formula  symmetry  method  remark  energy relative to the composition-weighted average of InSe<sub>2</sub> and AlSe<sub>2</sub> in their C2/m forms [meV/atom]
ordered Al<sub>0.5</sub>In<sub>0.5</sub>Se<sub>2</sub>  C2/m, monoclinic  optPBE-vdW  doubtful: the cell and its end members may not have kept one structure  21.66